## CH3NHCH2(a) → CH3NHCH(a) + H(a) on the Ru(10-11) facet
r2SCAN+rVV10//rev-vdW-DF2 results
remark: the same calculation in rev-vdW-DF2 missed its lab check
activation barrier relative to the adsorbed reactant: 0.36 eV

## CH2CH(a) → CH2(a) + CH(a) on the rhodium (111) surface
RPBE//rev-vdW-DF2 results
activation barrier relative to the adsorbed reactant: 0.94 eV

## decomposition of chemisorbed or physisorbed CH3CH2CH to surface-bound CH3CH2C and H on Ni/Si-terminated NiSi(111)
r2SCAN+rVV10//rev-vdW-DF2 results
remark: the same calculation in rev-vdW-DF2 missed its lab check
activation barrier relative to the adsorbed reactant: 1.24 eV

## CHNH(a) → CNH(a) + H(a) on the Cu(111) facet
rev-vdW-DF2 results
remark: this method missed its lab check
activation barrier relative to the adsorbed reactant: 0.95 eV

## decomposition of chemisorbed or physisorbed CH2N to surface-bound CH2 and N on Co/Si-terminated CoSi(100)
r2SCAN+rVV10//rev-vdW-DF2 results
remark: the same calculation in rev-vdW-DF2 missed its lab check; the slab's lower magnetic state isn't used
activation barrier relative to the adsorbed reactant: 1.37 eV

## SiHN(CH3)2* → N(CH3)2* + SiH* on Si-terminated NiSi2(111)
rev-vdW-DF2 results
remark: this method missed its lab check
activation barrier relative to the adsorbed reactant: 0.43 eV

## surface reaction cyclo[CCCHCHCHCH](a) → CHCHCHCHCC(a) on the Mo(111) facet
RPBE//rev-vdW-DF2 results
activation barrier relative to the adsorbed reactant: 0.72 eV

## reaction SiCl2I* → SiClI* + Cl* on Ru/Si-terminated CsCl-type RuSi(110)
optB88-vdW//rev-vdW-DF2 results
remark: the same calculation in rev-vdW-DF2 missed its lab check; the saddle has no imaginary mode on a rigid slab
activation barrier relative to the adsorbed reactant: 0.85 eV

## the reaction cyclo[CH(SiH)CHCHCHCH]* → (Cp)* + SiH* on Si-terminated tetragonal MoSi2(112)
RPBE//rev-vdW-DF2 results
remark: the surface itself rearranges; the saddle has no imaginary mode on a rigid slab
activation barrier relative to the adsorbed reactant: 0.24 eV

## decomposition of chemisorbed or physisorbed AlClI to surface-bound AlCl and I on Al/Rh-terminated RhAl(110)
optB88-vdW//rev-vdW-DF2 results
remark: the same calculation in rev-vdW-DF2 missed its lab check; a pose with a barely broken bond is lower; DFT didn't follow the whole path
activation barrier relative to the adsorbed reactant: 0.03 eV

## decomposition of chemisorbed or physisorbed CH2 to surface-bound CH and H on Al/Co-terminated CoAl(110)
r2SCAN+rVV10//rev-vdW-DF2 results
remark: the same calculation in rev-vdW-DF2 missed its lab check; the slab's lower magnetic state isn't used
activation barrier relative to the adsorbed reactant: 0.06 eV

## reaction Si(CH3)3(OC(CF3)(CHC(CF3)(O)))* → hfac* + Si(CH3)3* on Ir(111), hfac: hexafluoroacetylacetonate
optB88-vdW//rev-vdW-DF2 results
remark: the same calculation in rev-vdW-DF2 missed its lab check
activation barrier relative to the adsorbed reactant: 1.21 eV
transition-state energy referenced to the vapour-phase reactant: -0.94 eV

## reaction SiCH2CHCH2* → CH2CHCH2* + Si* on Si-terminated PtSi(011) (axes b < a < c)
rev-vdW-DF2 results
remark: this method missed its lab check
activation barrier relative to the adsorbed reactant: 0.70 eV

## the reaction cyclo[C(CCH3)CCHCHCH]* → cyclo[C(CCH2)CCHCHCH]* + H* on Al/Ni-terminated NiAl(110)
optB88-vdW//rev-vdW-DF2 results
remark: the same calculation in rev-vdW-DF2 missed its lab check
activation barrier relative to the adsorbed reactant: 0.73 eV

## reaction Al(hfac)Cl* → AlCl* + hfac* on Al-terminated θ-CuAl2(001), hfac: hexafluoroacetylacetonate
r2SCAN+rVV10//rev-vdW-DF2 results
remark: the same calculation in rev-vdW-DF2 missed its lab check; DFT didn't follow the whole path
activation barrier relative to the adsorbed reactant: 0.89 eV

## the reaction SiClI* → SiCl* + I* on Si-terminated Mo3Si(110)
RPBE//rev-vdW-DF2 results
activation barrier relative to the adsorbed reactant: 0.17 eV